clean Si(001)-(2×1) surface, band of the Si-H stretch of SiH bonded to three Si (one mode per cell) at the reacting site after the step SnH4(g) → SnH3* + H* (at the two atoms of one dimer (bare Si and bare Si)), 2.4 nm² cell / PBEsol (remark: not checked against measurements; the product may have lower forms) / infrared intensity (per cell, field normal to the surface): 7.2 km/mol
SiO2(101) (α-cristobalite, 4.9 single silanols/nm²), band of the O-H stretch of OH bonded to Si (2 modes per cell) at the reacting site before the step Hf-O-H* + HfCl4 → Hf-O-HfCl3* + HCl (earlier: HfCl4 binds at O-H and loses Cl as HCl, then H2O replaces the grafted group's Cl with OH, releasing HCl (three times)), 1.6 nm² cell / PBEsol (remark: not checked against measurements; rough, from few k-points) / infrared intensity (per cell, summed over both in-plane directions): 550 km/mol